Calculations on interstitial H in amorphous In-Ga-Zn oxide (In:Ga:Zn = 3:2:1) (174-atom sample no. 3, Fermi level at the conduction band minimum, against ½H2) with DD-PBE0 (remark: a learned potential made the glass; not checked against measurements; includes a lasting rearrangement of the glass) yield a formation energy of a hydroxyl with two nearby trapped electrons at the most stable site in charge state -1 of 0.16 eV.

Calculations on interstitial H in amorphous In-Si-O with an In/Si atomic ratio of 14/1 (152-atom sample no. 4, Fermi level at the conduction band minimum, against ½H2) with DFT-r2SCAN (remark: a learned potential made the glass; not checked against measurements) yield a formation energy at the most stable site in charge state +1 of -1.43 eV and a formation energy E_f at the most favorable site for charge -1, with the -1 state restricted to the hydride of 1.68 eV.

Calculations on H interstitial in amorphous In-Sn-Zn-O (In:Sn:Zn = 4:1:1) (150-atom sample no. 1, Fermi level at the conduction band minimum, against ½H2) with DFT-r2SCAN (remark: a learned potential made the glass; not checked against measurements) yield a formation energy at the most stable site in charge state +1 of -1.54 eV and a formation energy E_f at the most favorable site for charge -1, with the -1 state restricted to the hydride of 1.11 eV.

Calculations on V_O defect in amorphous In-Ga-Zn oxide, In/Ga/Zn = 3/1/1 (168-atom sample no. 4, Fermi level at the conduction band minimum, against ½O2) with HISS (remark: a learned potential made the glass; not checked against measurements) yield a formation energy at the most stable site in charge state +2 of 2.61 eV.

Calculations on H interstitial in amorphous In-Ga-Zn-O (In:Ga:Zn = 5:1:6) (162-atom sample no. 6, Fermi level at the conduction band minimum, against ½H2) with HISS (remark: a learned potential made the glass; not checked against measurements) yield a formation energy at the most stable site in charge state +1 of -0.75 eV.

With HISS, we obtain for interstitial H in amorphous In-Ga-O with an In/Ga atomic ratio of 2/1 (180-atom sample no. 1, Fermi level at the conduction band minimum, against ½H2) (remark: a learned potential made the glass; not checked against measurements; includes a lasting rearrangement of the glass) a formation energy of a hydroxyl with two nearby trapped electrons at the most stable site in charge state -1 of -0.07 eV.

With DFT-HSE06, we obtain for H interstitial in amorphous In-Sn-Zn-O (In:Sn:Zn = 1:1:1) (150-atom sample no. 3, Fermi level at the conduction band minimum, against ½H2) (remark: a learned potential made the glass; not checked against measurements) a formation energy at the most stable site in charge state +1 of -1.28 eV and a formation energy E_f at the most favorable site for charge -1, with the -1 state restricted to the hydride of 0.99 eV.

With DFT-r2SCAN, we obtain for H interstitial in amorphous In-Sn-Zn-O (In:Sn:Zn = 3:1:2) (145-atom sample no. 3, Fermi level at the conduction band minimum, against ½H2) (remark: a learned potential made the glass; not checked against measurements; the trap may ionise in a larger cell) a formation energy of a hydroxyl with two nearby trapped electrons at the most stable site in charge state -1 of 0.59 eV.

Calculations on interstitial H in amorphous In-Ge-O with an In/Ge atomic ratio of 5/1 (155-atom sample no. 4, Fermi level at the conduction band minimum, against ½H2) with HSE06 (relaxed in HSE06) (remark: a learned potential made the glass; not checked against measurements; includes a lasting rearrangement of the glass) yield a formation energy of a hydroxyl with two nearby trapped electrons at the most stable site in charge state -1 of -0.19 eV.

With DFT-HSE06, we obtain for interstitial H in amorphous SnO2 (156-atom sample no. 6, Fermi level at the conduction band minimum, against ½H2) (remark: a learned potential made the glass; not checked against measurements) a formation energy at the most stable site in charge state +1 of -1.97 eV, a formation energy E_f at the most favorable site for charge -1, with the -1 state restricted to the hydride of 0.46 eV and a formation energy of a hydroxyl with two nearby trapped electrons at the most stable site in charge state -1 of -0.84 eV.

Calculations on interstitial H in amorphous In-W-Zn oxide (In:W:Zn = 3:1:2) (155-atom sample no. 4, Fermi level at the conduction band minimum, against ½H2) with DFT-HSE06 (remark: a learned potential made the glass; not checked against measurements; includes a lasting rearrangement of the glass) yield a formation energy of a hydroxyl with two nearby trapped electrons at the most stable site in charge state -1 of -0.50 eV.

Calculations on an O vacancy in amorphous In2O3 (180-atom sample no. 2, Fermi level at the conduction band minimum, against ½O2) with DFT-r2SCAN (remark: a learned potential made the glass; not checked against measurements) yield a formation energy at the most stable site in charge state +2 of 0.71 eV.

With DFT-r2SCAN, we obtain for oxygen vacancy in amorphous In–Zn–O (In:Zn = 1:3) (153-atom sample no. 1, Fermi level at the conduction band minimum, against ½O2) (remark: a learned potential made the glass; not checked against measurements) a formation energy at the most stable site in charge state +2 of 1.35 eV.

Calculations on interstitial H in a-InGaZnO4 at a reduced density of 4.75 g/cm³ (168-atom sample no. 7, Fermi level at the conduction band minimum, against ½H2) with DD-PBE0 (remark: a learned potential made the glass; not checked against measurements) yield a formation energy E_f at the most favorable site for charge -1, with the -1 state restricted to the hydride of -0.43 eV.

With HISS, we obtain for H interstitial in amorphous In-Ga-Zn-O (In:Ga:Zn = 2:1:1) (171-atom sample no. 7, Fermi level at the conduction band minimum, against ½H2) (remark: a learned potential made the glass; not checked against measurements; includes a lasting rearrangement of the glass) a formation energy of a hydroxyl with two nearby trapped electrons at the most stable site in charge state -1 of -0.28 eV.

With DFT-r2SCAN, we obtain for interstitial H in amorphous Sn-Zn-O with an Sn/Zn atomic ratio of 1/1 (155-atom sample no. 4, Fermi level at the conduction band minimum, against ½H2) (remark: a learned potential made the glass; not checked against measurements) a formation energy at the most stable site in charge state +1 of -1.45 eV, a formation energy E_f at the most favorable site for charge -1, with the -1 state restricted to the hydride of 0.94 eV and a formation energy of a hydroxyl with two nearby trapped electrons at the most stable site in charge state -1 of 0.10 eV.